Computed values

According to DFT-PBEsol, neutral $\mathrm{V_{O}}$ (site 5 of 5) in Cd$_{2}$SiMoO$_{7}$ (Cm) (pure-element reservoirs, 33-atom supercell) has an energy of formation of 4.18 eV.
According to DFT-PBEsol, a neutral Hf vacancy in MgHf (R-3m) (32-atom cell, Hf-rich) has an energy of formation of 2.09 eV.
According to DFT-PBEsol, neutral $\mathrm{B_{i}}$ in simple cubic Ge (pure-element reservoirs, 32-atom supercell) has an energy of formation of 1.83 eV.
At the MACE-MPA-0 (machine-learned potential) level, neutral $\mathrm{V_{N}}$ in TaWN$_{2}$ (P$\bar{6}$m2) (pure-element reservoirs, 36-atom supercell) shows an energy of formation of 2.24 eV.
According to MACE-MPA-0 (machine-learned potential), a neutral Si vacancy (site 1 of 2) in SnSi4Ge5 (Cm) (30-atom cell, from the pure elements) has an energy of formation of 0.86 eV.
According to DFT-PBEsol, neutral $\mathrm{Zr_{i}}$ in ordered Hf$_{0.5}$Zr$_{0.5}$O$_{2}$ (P$\bar{4}$m2) (-1% biaxial (001) strain, 24-atom supercell, elemental reference states) (remark: doubtful) has an energy of formation of 3.53 eV.
According to PET-MAD-S 1.6 (machine-learned potential), neutral $\mathrm{Pd_{i}}$ in PdTa$_{2}$S$_{6}$ (C2/m) (pure-element reservoirs, 27-atom supercell) (remark: doubtful: it includes the strain energy of another functional's geometry) has an energy of formation of -0.24 eV.
At the DFT-PBE level, a neutral O vacancy (next to 1 Ti and 1 Zr) in Pb2ZrTiO6 (Pmm2) (30-atom cell, from the pure elements) shows an energy of formation of 4.94 eV.
According to DFT (r2SCAN), neutral $\mathrm{C_{i}}$ in ordered Ba$_{0.75}$Ca$_{0.25}$ (P6$_{3}$/mmc) (Ca-rich limit, 24-atom supercell) has an energy of formation of 0.98 eV.
At the DFT-PBE level, neutral $\mathrm{Al_{B}}$ in AlBAsSb (R3m) (pure-element reservoirs, 28-atom supercell) shows an energy of formation of -2.35 eV.
According to PBE+D3(BJ), a neutral C-on-Si antisite in SiC (Cmmm) (28-atom cell, C-rich) has an energy of formation of 1.96 eV.
According to SCAN, neutral $\mathrm{V_{Se}}$ (next to 3 Pt) in PtTiSe$_{4}$ (P$\bar{3}$m1) (pure-element reservoirs, 24-atom supercell) (remark: doubtful: it includes the strain energy of another functional's geometry) has an energy of formation of 1.94 eV.
According to DFT (LDA), neutral $\mathrm{O_{i}}$ in rock-salt MgSe (Se-rich limit, 32-atom supercell) (remark: doubtful: it includes the strain energy of another functional's geometry) has an energy of formation of -1.61 eV.
At the DFT (r2SCAN) level, neutral $\mathrm{V_{In}}$ (next to 3 P and 1 Sb) in In$_{3}$P$_{2}$Sb (P3m1) (in-plane biaxial strain of +2%, (0001) orientation (pseudocubic {111}), 24-atom simulation cell, elemental phases as reference) (remark: doubtful: it includes the strain energy of another functional's geometry) shows an energy of formation of 2.82 eV.
At the MACE-MPA-0 (machine-learned potential) level, neutral $\mathrm{O_{i}}$ in CGeSi$_{14}$ (P$\bar{4}$m2) (pure-element reservoirs, 32-atom supercell) (remark: doubtful) shows an energy of formation of -2.93 eV.
According to DFT-PBEsol, neutral $\mathrm{V_{Rb}}$ in W$_{2}$RbO$_{6}$ (Fm$\bar{3}$m) (pure-element reservoirs, 36-atom supercell) has an energy of formation of 2.21 eV.
At the rev-vdW-DF2 level, neutral $\mathrm{V_{O}}$ in H$_{2}$NiO$_{2}$ (P$\bar{3}$m1) (+0.75% biaxial (0001) strain, 45-atom supercell, elemental reference states) shows an energy of formation of 3.40 eV.
According to DFT (r2SCAN), neutral $\mathrm{V_{Ge}}$ in Si$_{2}$CGe (R3m) (pure-element reservoirs, 28-atom supercell) (remark: doubtful: it includes the strain energy of another functional's geometry) has an energy of formation of -2.86 eV.
According to DFT (r2SCAN), neutral $\mathrm{Al_{i}}$ in AlIn$_{5}$As$_{6}$ (P3m1) (pure-element reservoirs, 36-atom supercell) has an energy of formation of 2.88 eV.
According to DFT (LDA), neutral $\mathrm{V_{P}}$ in SnKP (P6$_{3}$mc) (pure-element reservoirs, 24-atom supercell) (remark: doubtful: it includes the strain energy of another functional's geometry) has an energy of formation of 1.73 eV.
According to DFT (r2SCAN), neutral $\mathrm{O_{i}}$ in ω-Ti (pure-element reservoirs, 36-atom supercell) (remark: doubtful: it includes the strain energy of another functional's geometry) has an energy of formation of -5.92 eV.
At the DFT (LDA) level, a neutral Ge-on-In antisite (site 2 of 3) in GeIn3SbSe7 (P3m1) (36-atom cell, from the pure elements) (remark: doubtful: it includes the strain energy of another functional's geometry) shows an energy of formation of 1.21 eV.
According to PET-OMat-S+D3(BJ) (machine-learned potential), neutral $\mathrm{I_{Se}}$ in SbSeI (Pnma) (pure-element reservoirs, 24-atom supercell) has an energy of formation of 0.35 eV.
According to MACE-MPA-0 (machine-learned potential), a neutral S interstitial in LiSbTi2S6 (R3) (30-atom cell, from the pure elements) has an energy of formation of 0.70 eV.
At the DFT-PBE level, neutral $\mathrm{V_{P}}$ (next to 1 Al and 3 In) in CuPt-ordered In$_{0.5}$Al$_{0.5}$P (R3m) (pure-element reservoirs, 28-atom supercell) shows an energy of formation of 2.45 eV.
At the DFT-PBEsol level, neutral $\mathrm{H_{i}}$ in hcp Al (pure-element reservoirs, 48-atom supercell) shows an energy of formation of 0.57 eV.
According to PBE+D3, a neutral Sb vacancy (next to 2 Al and 2 In) in InGaAl2Sb4 (Pmm2) (32-atom cell, from the pure elements) has an energy of formation of 2.60 eV.
At the SevenNet-l3i5 (machine-learned potential) level, a neutral C vacancy (site 1 of 3) in GeSi8C3 (P3m1) (36-atom cell, from the pure elements) (remark: doubtful: it relaxed to a cell whose proportions differ from the given one's by over 8%) shows an energy of formation of 0.08 eV.
At the WC level, neutral $\mathrm{V_{Se}}$ in GaCuSSe (Cc) (+0.75% biaxial strain in the (001) plane ({001} in the parent tetragonal cell), 32-atom supercell, referenced to the pure elements) (remark: doubtful: it includes the strain energy of another functional's geometry) shows an energy of formation of 2.61 eV.
According to DFT-PBE, neutral $\mathrm{V_{Sb}}$ (site 1 of 2) in ordered AlAs$_{0.5}$Sb$_{0.5}$ (C222) (pure-element reservoirs, 24-atom supercell) (remark: doubtful: it includes the strain energy of another functional's geometry) has an energy of formation of 3.09 eV.
At the PW91 level, a neutral Sr-on-Cs antisite in CsSr2AsCl2 (P-6m2) (24-atom cell, from the pure elements) (remark: doubtful: it includes the strain energy of another functional's geometry) shows an energy of formation of 1.19 eV.
According to SevenNet-l3i5 (machine-learned potential), neutral $\mathrm{V_{F}}$ in RbF (P6$_{3}$/mmc) (F-rich limit, 32-atom supercell) has an energy of formation of 4.26 eV.